rock-salt InN in Fm-3m
functional: SCAN
E_form: 0.09 eV/atom
measured: InN (P63mc): formation enthalpy -4.8 kcal/mol (298 K)

Ru4SiGe in #14, SL with (m, n) = (2, 2)
functional: r²SCAN
E_form: -0.24 eV/atom

Al2Co2Ir2FeHf in #115
functional: r²SCAN
E_form: -0.70 eV/atom

MoReS2SeTe in #156, SL with (m, n) = (1, 1)
functional: r²SCAN+D3(BJ)
E_form: -0.49 eV/atom